Calculated properties

At the r2SCAN level, a suspended (112)-oriented film, 0.81 nm in thickness, of diplatinum silicide (Pt$_{2}$Si) (space group I4/mmm) (4 atomic layers) shows a DOS at E$_{F}$ of 0.342 states/(eV atom).